DFT (r2SCAN) gives Zr4CS5 [C2/m, monoclinic] an unscreened free-electron (Drude) plasma energy of 3.15 eV, a lowest bare plasma energy over all polarisations of 2.07 eV, a lowest plasmon energy of 1.20 eV, a photon-energy span of the clear window above the plasmon of 0.31 eV, a solar-weighted absorptance of an optically thick sample of 62 % and a fraction of daylight transmitted by a 10-nm-thick film of 36 %.
DFT (r2SCAN) gives LaCuIn5 [P4/mmm, tetragonal] an unscreened free-electron (Drude) plasma energy of 5.47 eV, a lowest bare plasma energy over all polarisations of 5.01 eV, a lowest plasmon energy of 11.87 eV, a quasi-static Q_LSPR (−ε1/ε2) at 633 nm of 0.77, a solar-weighted absorptance of an optically thick sample of 28 % and a fraction of daylight transmitted by a 10-nm-thick film of 21 %.
DFT (r2SCAN) predicts that ZnIn6Ga [Amm2, orthorhombic] has an unscreened free-electron (Drude) plasma energy of 9.23 eV, a lowest bare plasma energy over all polarisations of 9.12 eV, a lowest plasmon energy of 11.34 eV, a quasi-static Q_LSPR (−ε1/ε2) at 633 nm of 2.6, a solar-weighted absorptance of an optically thick sample of 9 % and a fraction of daylight transmitted by a 10-nm-thick film of 14 %.
DFT (r2SCAN) gives Ca2Pt3Al4Ge [P-4m2, tetragonal] an unscreened free-electron (Drude) plasma energy of 5.18 eV, a lowest bare plasma energy over all polarisations of 3.02 eV, a lowest plasmon energy of 14.45 eV, a quasi-static Q_LSPR (−ε1/ε2) at 633 nm of 0.52, a solar-weighted absorptance of an optically thick sample of 31 % and a fraction of daylight transmitted by a 10-nm-thick film of 25 %.
DFT (r2SCAN) gives LaCuIn [P-62m] an unscreened free-electron (Drude) plasma energy of 2.54 eV, a lowest bare plasma energy over all polarisations of 2.14 eV, a lowest plasmon energy of 12.03 eV, a quasi-static Q_LSPR (−ε1/ε2) at 633 nm of 0.05, a solar-weighted absorptance of an optically thick sample of 41 % and a fraction of daylight transmitted by a 10-nm-thick film of 20 %.
DFT (r2SCAN) gives Pt2Ag2B [P4/mbm, tetragonal] an unscreened free-electron (Drude) plasma energy of 4.45 eV, a lowest bare plasma energy over all polarisations of 3.59 eV, a lowest plasmon energy of 1.48 eV, a photon-energy span of the clear window above the plasmon of 0.00 eV, a solar-weighted absorptance of an optically thick sample of 53 % and a fraction of daylight transmitted by a 10-nm-thick film of 31 %.
DFT (r2SCAN) gives SrPtAs [P63/mmc] an unscreened free-electron (Drude) plasma energy of 4.79 eV, a lowest bare plasma energy over all polarisations of 1.41 eV, a lowest plasmon energy of 3.34 eV, a photon-energy span of the clear window above the plasmon of 0.00 eV, a quasi-static Q_LSPR (−ε1/ε2) at 633 nm of 0.98 and a solar-weighted absorptance of an optically thick sample of 49 %.
r2SCAN+rVV10 gives K3In2Bi2 [Immm, orthorhombic] an unscreened free-electron (Drude) plasma energy of 1.76 eV, a lowest bare plasma energy over all polarisations of 0.82 eV, a lowest plasmon energy of 1.00 eV, an interband absorption onset energy of 2.13 eV, a photon-energy span of the clear window above the plasmon of 1.13 eV and a solar-weighted absorptance of an optically thick sample of 66 %.